pristine RuAl(110), surface Ru atom (bonded to 6 Al and 4 Ru, and to C of the adsorbate; 0.1 Å above the adsorbate-free surface's top heavy atom; one of 2 alike) beside reacted CF2 (split into CF (on Ru) and F (on Al)), θ = 1.00 nm⁻²; r²SCAN ΔSCF on r²SCAN+rVV10 geometries (remark: its lab check passed, but had no case like this; other products may be lower); Ru 3d5/2 relative binding energy (substrate line set to zero): 0.46 eV; initial-state term of ΔEB(Ru 3d5/2) relative to the substrate line: 0.44 eV; Ru 3d5/2 core-level shift from the substrate line (final-state part only): 0.02 eV